DFT results

Task: estimate the r2SCAN+rVV10 result for C2/c Ta2O5(100) on Pna21 MgSiN2(010).
Answer: work of separation 2.66 J/m², shortest distance across 1.70 Å and interface dipole 1.78 eV

Task: estimate the r2SCAN+rVV10 result for a SrPd<sub>5</sub>(10-10)/Sb<sub>2</sub>Te(0001) stack.
Answer: work of separation 2.41 J/m², shortest distance across 2.49 Å and contact potential 1.00 eV

Q: What does r2SCAN+rVV10 give for two-layer TaSe<sub>2</sub>I<sub>2</sub> (remark: this method failed a lab check: work of separation)?
A: The work of separation is 0.221 J/m².

Task: estimate the r2SCAN+rVV10 result for a CuBr(110)/SiGe(110) stack.
Answer: work of separation 1.17 J/m², shortest distance across 2.20 Å and interface dipole -0.03 eV

Q: What does r2SCAN+rVV10 give for Pm-3m PrHg(110) on F-43m CdSe(110) (remark: this method failed a lab check: work of separation)?
A: The work of separation is 1.45 J/m².

Q: What does r2SCAN+rVV10 give for a Pd(100)/Li<sub>3</sub>TaO<sub>4</sub>(001) stack (remark: this method failed a lab check: work of separation)?
A: The work of separation is 1.15 J/m².

Q: What does r2SCAN+rVV10 give for a Ba<sub>2</sub>NF(0001)/trigonal La<sub>2</sub>O<sub>3</sub>(0001) stack?
A: The work of separation is 0.92 J/m², the shortest distance across is 2.36 Å and the interface dipole is 0.07 eV.

Q: What does r2SCAN+rVV10 give for a tetragonal GeO<sub>2</sub>(110)/YF<sub>3</sub>(010) stack?
A: The work of separation is 0.82 J/m², the shortest distance across is 1.83 Å and the interface dipole is 1.25 eV.

Q: What does r2SCAN+rVV10 give for Cmcm InI(111) on P4mm BaTiO3(110)?
A: The work of separation is 0.72 J/m², the shortest distance across is 2.31 Å and the interface dipole is 1.01 eV.

Q: What does r2SCAN+rVV10 give for Pmmn Cu3Al(100) on F-43m GaAs(110) (remark: this method failed a lab check: work of separation)?
A: The work of separation is 1.40 J/m².

Q: What does r2SCAN+rVV10 give for a film of Al(111) on Ti-terminated TiB<sub>2</sub>(0001)?
A: The work of separation is 3.99 J/m², the work of adhesion (at most twice the metal's surface energy) is 2.06 J/m², the contact angle is 0 degrees and the spacing is 2.26 Å.

Task: estimate the r2SCAN+rVV10 result for P63/mmc C(0001) on Pmmn Cu3Al(001).
Answer: work of separation 0.47 J/m², shortest distance across 2.95 Å and contact potential -0.49 eV

Q: What does r2SCAN+rVV10 give for a Mo(110)/GaP(110) stack (remark: this method failed a lab check: work of separation)?
A: The work of separation is 3.01 J/m².

Task: estimate the r2SCAN+rVV10 result for a rhombohedral CuAlO<sub>2</sub>(01-12)/BaGeO<sub>3</sub>(001) stack.
Answer: work of separation 1.20 J/m², shortest distance across 1.88 Å and interface dipole 2.23 eV

Q: What does r2SCAN+rVV10 give for Fd-3m TiW(100) [bcc (100)] on Fm-3m NaH(100) (remark: this method failed a lab check: work of separation)?
A: The work of separation is 1.10 J/m².

Task: estimate the r2SCAN+rVV10 result for a film of Al(111) on V-terminated V<sub>2</sub>AlC(0001) (remark: this method failed its lab check).
Answer: work of separation 4.52 J/m², work of adhesion (at most twice the metal's surface energy) 2.06 J/m² and contact angle 0 degrees